Crystal & System & Functional & Remark & Reaction energy before product desorption, relative to the separated reactants [eV] & ΔE, separated reactants → separated products [eV] & Desorption energy E$_{des}$ of the gas-phase product [eV] \\
\hline
hydroxylated m-ZrO$_{2}$($\bar{1}$11) slab carrying 4.5 bridging OH per nm² & reaction O-H* + MoCp2H2 → O-MoH2(C5H5)* + CpH (MoCp2H2 = bis(cyclopentadienyl)dihydridomolybdenum), slab cell with a surface area of 1.33 nm² & HSE06-D3(BJ)//r2SCAN+rVV10 & not checked against measurements & -0.21 & -0.04 & 0.18 \\